Calculated properties

the (100) rutile-type IrO₂ surface (11.4 Å film) was studied in MACE-MPA-0 (machine-learned potential), where its surface energy equals 1.75 J/m2. The (11-20) surface of Ni2Ge (P63/mmc) (6.0 Å film) was studied in DFT (PBE) (remark: doubtful: it includes the strain energy of another functional's geometry), where its surface energy equals 1.20 J/m2. Within optB88-vdW, the (110) MoGeSi surface (I4mm) (6.9 Å film) (remark: doubtful: it includes the strain energy of another functional's geometry) is found to have a surface energy of 1.94 J/m2. Within DFT (PBE), the (11-20) GaAlAsSb surface (P3m1) (6.3 Å film) is found to have a surface energy of 0.49 J/m2. Within PET-OMat-S (machine-learned potential), the (110) Fe₂PtCo surface (Pmmm) (6.3 Å film) is found to have a surface energy of 1.86 J/m2. The (110) surface of MnNi4 (I4/mmm) (6.9 Å film) was studied in PET-OMat-S (machine-learned potential), where its surface energy equals 2.20 J/m2. the (100) LuOs₂Si₂ surface (I4/mmm) (4.1 Å film) was studied in r2SCAN meta-GGA (remark: doubtful: it includes the strain energy of another functional's geometry), where its surface energy equals 2.52 J/m2. the (11-20) trigonal BaSi₂ surface (P-3m1) (8.1 Å film) was studied in PET-OMat-S (machine-learned potential), where its surface energy equals 0.45 J/m2. the (10-10) Pd₅Ni surface (P-3m1) (4.8 Å film) was studied in PET-OMat-S (machine-learned potential), where its surface energy equals 1.51 J/m2. the (111) Cu₂O surface (Pn-3m) (7.3 Å film) was studied in DFT (PBEsol), where its surface energy equals 0.93 J/m2. The (100) surface of AgAl6 (C2/m) (13.0 Å film) was studied in MACE-MPA-0 (machine-learned potential), where its surface energy equals 0.95 J/m2. Within DFT (PBE), the (110) β-NiAl surface (8.2 Å film) is found to have a surface energy of 1.58 J/m2. the (110) ZrTi₃N₄ surface (P4/mmm) (8.6 Å film) was studied in MACE-MPA-0 (machine-learned potential), where its surface energy equals 1.22 J/m2. Within SevenNet-l3i5 (machine-learned potential), the (11-20) ZrWN₂ surface (P-6m2) (3.6 Å film) (remark: doubtful) is found to have a surface energy of 0.84 J/m2. the (110) MoB-type WB surface (6.6 Å film) was studied in r2SCAN+SOC (remark: doubtful: it includes the strain energy of another functional's geometry), where its surface energy equals 2.30 J/m2. the (110) GaAlAs₂ surface (Pmn2₁) (3.6 Å film) was studied in PET-MAD-S 1.6 (machine-learned potential), where its surface energy equals 1.01 J/m2. the (111) pyrite-type PdSe₂ surface (7.2 Å film) was studied in PET-OMat-S (machine-learned potential), where its surface energy equals 0.57 J/m2. the (11-20) LaY surface (P-6m2) (10.9 Å film) was studied in SevenNet-l3i5 (machine-learned potential), where its surface energy equals 0.53 J/m2. Within WC, the (010) β-TaNO surface (10.1 Å film) (remark: doubtful: it includes the strain energy of another functional's geometry) is found to have a surface energy of 3.22 J/m2. Within DFT (PBEsol), the (11-20) L11 NiCu surface (6.2 Å film) is found to have a surface energy of 2.35 J/m2. Within PBE+U+D3(BJ), the (110) Na₃Cu₂F₅ surface (I4/mmm) (7.1 Å film) (remark: doubtful: it includes the strain energy of another functional's geometry) is found to have a surface energy of 0.55 J/m2. Within PET-MAD-S 1.6+D3(BJ) (machine-learned potential), the (11-20) wurtzite BeSe surface (P6₃mc) (14.6 Å film) is found to have a surface energy of 0.66 J/m2. Within MACE-MPA-0 (machine-learned potential), the (11-20) TlIn₂P₃ surface (P3m1) (6.3 Å film) is found to have a surface energy of 0.50 J/m2. the (110) Na₂PtH₆ surface (Fm-3m) (10.2 Å film) was studied in PET-OMAD-S+D3(BJ) (machine-learned potential), where its surface energy equals 0.56 J/m2. the (001) rock-salt RbCl surface (Fm-3m) (13.1 Å film) was studied in r2SCAN+D3(BJ) (remark: doubtful: it includes the strain energy of another functional's geometry), where its surface energy equals 0.19 J/m2. The (110) surface of Mg2CeLa (Fm-3m) (5.4 Å film) was studied in MACE-MPA-0 (machine-learned potential), where its surface energy equals 0.69 J/m2. the (110) HfZrC₂ surface (P4/mmm) (4.7 Å film) was studied in DFT (PBE), where its surface energy equals 1.75 J/m2. Within r2SCAN meta-GGA, the (001) orthorhombic NiSi surface (Pnma) (11.3 Å film) (remark: doubtful: it includes the strain energy of another functional's geometry) is found to have a surface energy of 2.05 J/m2. the (010) FeNiB₂ surface (Pmn2₁) (15.6 Å film) was studied in DFT (PBE) (remark: doubtful), where its surface energy equals 2.39 J/m2. the (001) Ta₂NbSi₆ surface (C222) (6.6 Å film) was studied in WC (remark: doubtful: it includes the strain energy of another functional's geometry), where its surface energy equals 2.57 J/m2. Within r2SCAN meta-GGA, the (010) TiPtSi surface (Pnma) (3.8 Å film) (remark: doubtful: it includes the strain energy of another functional's geometry) is found to have a surface energy of 2.25 J/m2. Within rSCAN, the (0001) hcp Rh surface (P6₃/mmc) (10.8 Å film) (remark: doubtful: it includes the strain energy of another functional's geometry) is found to have a surface energy of 2.09 J/m2.